Formula & Case & Functional & Remark & E$_f$ per adsorbate at 0.9 nm⁻² (average, referenced to F$_2$(g)) [eV] & E$_f$ per adsorbate at 5.6 nm⁻² (average, referenced to F$_2$(g)) [eV] & E$_f$ per adsorbate at 9.3 nm⁻² (average, referenced to F$_2$(g)) [eV] & E$_f$ per adsorbate at 16.7 nm⁻² (average, referenced to F$_2$(g)) [eV] \\
\hline
an adlayer of atomic F on Al-terminated RuAl(100) & 1.07 nm² cell & optB88-vdW//rev-vdW-DF2 & not checked against measurements & -4.85 & -4.59 & -4.47 & -4.20 \\